First-principles data

With r²SCAN, we obtain for a (02-21)-oriented surface of terbium nickel boride (TbNi12B6) (R-3m, No. 166) (treated as non-magnetic) an E_surf of 2.18 J/m^2. Calculations on a (111)-oriented surface of Li-Mg-Ir compound Li2MgIr (F-43m, No. 216) (a different cut) with r²SCAN yield an E_surf of 1.04 J/m^2. Calculations on the (001) surface of CsNaPd4As4 (C2/m) (another cut) with r²SCAN yield an E_surf of 0.44 J/m^2. Calculations on a (10-10)-oriented surface of Hf-Ni-Pt compound Hf2NiPt5 (P-62m, No. 189) (treated as non-magnetic) with r²SCAN yield an E_surf of 2.25 J/m^2.